{"formula": "HgCdBeSe3", "sg": "P3m1, no. 156", "case": "(11-20) slab, 4.1 Å film", "xc": "DFT-LDA", "theoretical minimum direct energy gap [eV]": 2.074}
{"formula": "MoWSe3Te", "sg": "P3m1, no. 156", "xc": "HSE", "theoretical largest E_g near the Fermi energy [eV]": 1.004, "theoretical E_LUMO − E_HOMO [eV]": 1.004}
{"formula": "RbCs3As4O8", "sg": "Pm, no. 6", "xc": "MACE-MPA-0+D3(BJ) (machine-learned potential)", "Hill-averaged shear modulus G_H [GPa]": 8.34, "aggregate Young's modulus Y (VRH) [GPa]": 21.77, "maximum zone-centre vibrational frequency of the computational cell [cm-1]": 796.1, "RbAsO2–CsAsO2 mixing energy (Pbcm endmembers as reference) [meV per atom]": 5.626, "Poisson's ratio (Hill)": 0.305, "polycrystalline longitudinal sound velocity [km s⁻¹]": 2.631}
{"formula": "FePd (iron palladium)", "sg": "R-3m, no. 166", "case": "(11-20) slab, 4.1 Å film", "xc": "GGA-PBE", "magnetization M [μB per atom]": 1.70}